DFT results

aluminium sulphide in R-3c, #167, +1.5% biaxial strain in the (0001) plane; PBE; volume: 18 Å^3/atom
Na2ClF in P4/mmm, #123; PBE; E_form: -2.2 eV/atom
CNb2 in P-3m1, #164; PBEsol; resistivity–mean free path product in the basal plane: 18.75 10⁻¹⁶ Ω m²; c-axis resistivity–mean free path product: 19.39 10⁻¹⁶ Ω m²; Voigt-Reuss-Hill Poisson ratio ν_VRH: 0.387; longitudinal sound speed in the polycrystalline material: 6.262 km s⁻¹; v_t (polycrystal): 2.693 km s⁻¹; Debye temperature Θ_D from the average sound velocity: 377.8 K; vs measured: CNb2 (phase not stated): Debye temperature 411 K
AuAsP2O7 in C2, #5; PBE; volume: 14 Å^3/atom